First-principles data

compound & space group & system & functional & remark & result \\
\hline
ZnAuTiMg & F$\bar{4}$3m, no. 216 & - & DFT (PBEsol) & - & calculated bandgap 0.00 eV \\
Rb$_{4}$HClBr$_{2}$ & P2/m, no. 10 & -3% strain applied along the [001] axis & DFT-LDA & without LO-TO splitting & highest optical phonon frequency at Γ 409 1/cm \\
AlAuTi & F$\bar{4}$3m, no. 216 & - & r2SCAN meta-GGA & - & calculated bandgap 0.85 eV \\
Sc2ZrSe4 & Cmmm & - & r2SCAN meta-GGA & - & density of states N(E) averaged over approximately E$_{F}$ ± 0.2 eV 0.522 states/eV per atom \\